Calculated properties

An Al atom (bonded to 3 C, and to N of the surface) of intact adsorbed AlMe3 on β-Si3N4(0001) with 6.0 NH2 and 6.0 NH per nm² (coverage 0.67 per nm²) was studied in HSE06 ΔSCF on r2SCAN+rVV10 geometries (remark: not checked against measurements), where its E$_B$(Al 2p3/2) − E$_B$(Al 2p3/2, Al bonded to 3 C in gaseous AlMe3) equals -3.37 eV.